Computed values

DFT (r2SCAN) gives VCrMn₄Co₆B₆ (Pm) an enthalpy of formation of -0.4 eV per atom.
r2SCAN+rVV10 gives MoSi2N4 (R3m) a calculated density of 4.81 g/cc, a ΔE vs. competing phases of -57 meV/atom and a cohesive energy per atom of 6.13 eV per atom.
r2SCAN+rVV10 gives a (1 1 2) slab of ZrNbFe₂Ru₂Sn₂ (P4̄m2) a γ_surf of 2.0 J/m².
DFT (r2SCAN) predicts that a (1 1 2) slab of YMn₂AlGe (I4mm) has a γ_surf of 1.3 J/m².